DFT results

With HSE06, we obtain for ZrPdAuSn (F-43m, #216) an enthalpy of formation of -0.6 eV/atom.

With LDA, we obtain for MnCo2Sn3 (Cmmm) (-1% biaxial strain in the (100) plane) a density of states N(E) averaged over approximately EF ± 0.2 eV of 0.698 states/eV per atom, a spin polarization ratio near the Fermi energy of -11.64 % and a maximum atom-resolved spin moment of 2.607 Bohr magnetons.

With GGA-PBEsol, we obtain for YCoGa2 (Cmcm, #63) a bulk modulus B of 102 GPa.

With r²SCAN, we obtain for Ni6AgSb (P-6m2, #187) (remark: without LO-TO splitting) a highest optical phonon frequency at Γ of 265 cm⁻¹.